Simulation summary

crystal, space group, system, functional, remark, result
Hf4MoWSi4, P4/m, -, LDA, doubtful: it includes the strain energy of another functional's geometry, formation energy -0.79 eV per atom
Co₇Ni₂ intermetallic, P3̄1m, "(0001)-oriented surface, 12.0-Å-thick slab", PET-OMat-S (machine-learned potential), -, γ_surf 2.18 J/m^2
Sn₅Ge₂Si₅, P3m1, "P on the Si site (site 5 of 5), 1-in-15 replacement", r2SCAN, -, ΔE_sub 0.45 eV
PdNiGe, P-62m, "(10-10) surface, 10.8 Å film", PBEsol, -, DOS near E_F (about ±0.2 eV) 0.433 states/eV per atom
In2GaAlTe4, I-42m, "(100) surface, 16.6 Å film", HISS, "doubtful: the cells may differ in a second way, such as a distortion that only some of them made, so their differences needn't come from the stated change", electron affinity 4.85 eV
Zr5S8, R-3m, "neutral Zr vacancy (site 2 of 3), 26-atom cell", SG4, -, DOS near E_F (about ±0.4 eV) 0.267 states/eV per atom
lanthanum iridium oxide (LaIrO₄), P2₁/c, -, BLYP, -, DOS near E_F (about ±0.4 eV) 0.662 states/eV per atom
Y₆Pd₃In₂₂Sn₂ intermetallic, P2, large pair separation, PBEsol, -, DOS near E_F (about ±0.4 eV) 0.401 states/eV per atom; pair interaction energy (negative = attractive) 0.257 eV
matlockite-type YOCl, -, "N on the O site, 1-in-8 replacement", r2SCAN, -, unit-cell parameter a 3.945 Å; lattice parameter c 6.564 Å; mean dopant–neighbour distance over the 4 closest atoms 2.292 Å; atomic volume change ΔΩ/Ω_0 0.759 %
TlInCuCl₂Br₂, Cmcm, -, r2SCAN, doubtful: it includes the strain energy of another functional's geometry, formation energy referenced to the I4/mmm phases of Tl₂CuCl₂Br₂ and In₂CuCl₂Br₂ -3.170 meV per atom
Mn2Rh3Si, Cmmm, "(010) surface, 18.9 Å film", HSE06, -, work function φ 4.60 eV
strontium tantalum niobium oxide (Sr₂TaNb₄O₉), P4/mmm, "C on the O site (next to 2 Ta), 1-in-18 replacement", MACE-MPA-0 (machine-learned potential), -, ΔE_sub 5.10 eV
MoAl₄ intermetallic, I4/m, "(001)-oriented surface, 10.5-Å-thick slab", HISS, doubtful: it includes the strain energy of another functional's geometry, γ_surf 2.01 J/m^2
SrSiAs₂, I4̄2d, -, PBEsol+D3(BJ), -, effective mass of electrons 0.37 m0
Ga₂Al₃As₄Sb(010) surface, Imm2, 4.1-Å-thick slab, LDA, doubtful: it includes the strain energy of another functional's geometry, γ_surf 0.69 J/m^2
Ga₁₉Pb₂N₉P₁₂, P1, large pair separation, PET-OMat-S (machine-learned potential), "doubtful: the cells may differ in a second way, such as a distortion that only some of them made, so their differences needn't come from the stated change", pair interaction energy (negative = attractive) -0.199 eV
Ta7Mo, R-3m, "neutral Ta vacancy (next to 3 Mo and 11 Ta), 32-atom cell", r2SCAN, -, DOS near E_F (about ±0.4 eV) 1.125 states/eV per atom
KCO₂H, Cmcm, -, HSE06, -, calculated electronic band gap 6.22 eV
scandium cobalt germanide (ScCoGe), -, "(101̄0)-oriented film, film thickness ~11 Å, plane indexed on the ordered lattice", PBEsol, -, work function φ 3.68 eV
Cu₂AlBSe₄, I4̄, -, PET-MAD-S 1.6 (machine-learned potential), -, "c44 49.39 GPa; Voigt-Reuss-Hill Poisson ratio ν_VRH 0.289; longitudinal wave speed c_L in a polycrystal 4.881 km s⁻¹; speed of sound (shear waves, polycrystal) 2.658 km s⁻¹; Debye temperature derived from elastic moduli 329.5 K"
Y8IrZn2, P-1, "neutral Ir interstitial, 33-atom cell", HSE12, -, DOS near E_F (about ±0.4 eV) 0.551 states/eV per atom
Ca3IrSn3, P-1, "neutral N interstitial, 28-atom cell", LDA, -, DOS near E_F (about ±0.4 eV) 0.452 states/eV per atom
Ca₃Pd₂ intermetallic, R3̄, -, BEEF-vdW, -, DOS near E_F (about ±0.4 eV) 0.442 states/eV per atom
Sn2PtS4Se2, Cm, "sheet, 2 layers", r2SCAN-L, doubtful, electron affinity 4.99 eV